First-principles data

Task: estimate the optB86b-vdW result for the (010) surface of LaYCo2 in Amm2 (6.0 Å film).
Answer: density of states within about 0.2 eV of the Fermi level 1.251 states/eV per atom

Task: estimate the DFT-r2SCAN result for the (100) facet of Zr-Co-Au compound Zr2Co2Au in P4/mbm (thickness t = 3.4 Å).
Answer: density of states within about 0.2 eV of the Fermi level 0.747 states/eV per atom, spin polarisation near the Fermi level 4.70 % and largest spin moment on one atom 1.431 μB

Q: What does WC give for the Ni-Cu-Al compound NiCu2Al2 in Cm?
A: The density of states within about 0.2 eV of the Fermi level is 0.276 states/eV per atom.

Task: estimate the DFT (LDA) result for the (110) facet of W-Pd-Au compound WPd4Au in Pmmm (thickness t = 9.1 Å).
Answer: density of states within about 0.2 eV of the Fermi level 0.598 states/eV per atom

Q: What does DFT-PBEsol give for the Mn-Ag-Zn compound MnAgZn in P4/nmm?
A: The density of states within about 0.2 eV of the Fermi level is 0.550 states/eV per atom.

Task: estimate the DFT-HSE06 result for the (110) surface of TiRuRhZn in F-43m (6.4 Å film).
Answer: density of states within about 0.2 eV of the Fermi level 0.374 states/eV per atom

Q: What does optB88-vdW give for ordered RuGe0.5Sn0.5 (110) in P4/mmm (thickness t = 6.5 Å)?
A: The density of states within about 0.2 eV of the Fermi level is 0.969 states/eV per atom.

Q: What does DFT-r2SCAN give for Ti4Mg2CN (11-20) in P-3m1 (thickness t = 6.1 Å)?
A: The density of states within about 0.2 eV of the Fermi level is 0.869 states/eV per atom.

Q: What does vdW-DF-cx give for the (110) facet of V-W-Cr compound VW2Cr3 in P4/mmm (thickness t = 8.4 Å)?
A: The density of states within about 0.2 eV of the Fermi level is 0.913 states/eV per atom.

Q: What does DFT-HSE06 give for the (101) facet of TaMoN (tantalum molybdenum nitride) in P4/nmm (thickness t = 8.6 Å)?
A: The density of states within about 0.2 eV of the Fermi level is 0.344 states/eV per atom.

Task: estimate the r2SCAN+SOC result for the (010) facet of Sr-Zn-Al compound SrZn2Al5 in Immm (thickness t = 18.3 Å).
Answer: density of states within about 0.2 eV of the Fermi level 0.332 states/eV per atom

Task: estimate the DFT-PBEsol result for the (101) surface of Zr3NbPd2 in P4/mmm (12.7 Å film).
Answer: density of states within about 0.2 eV of the Fermi level 1.159 states/eV per atom

Task: estimate the DFT-PBEsol result for the (110) facet of Sc-Ti-Pd compound ScTiPd2 in P4/mmm (thickness t = 6.7 Å).
Answer: density of states within about 0.2 eV of the Fermi level 0.924 states/eV per atom

Task: estimate the DFT-HSE06 result for a (110) slab of Y-Pd-Sn compound YPd2Sn (thickness ≈ 7 Å, Ni substituted for the outermost Pd).
Answer: density of states within about 0.2 eV of the Fermi level 0.338 states/eV per atom

Task: estimate the HISS result for the Y-Ni-Zn compound YNi2Zn4 in I4/mmm.
Answer: density of states within about 0.2 eV of the Fermi level 0.352 states/eV per atom

Task: estimate the DFT-PBEsol result for a (100) slab of Rh-Pt compound Rh3Pt7 (~14 Å thick ({110} of the parent cubic lattice), outermost Pt replaced by Ru).
Answer: density of states within about 0.2 eV of the Fermi level 1.619 states/eV per atom, spin polarisation near the Fermi level 6.22 % and largest spin moment on one atom 0.894 μB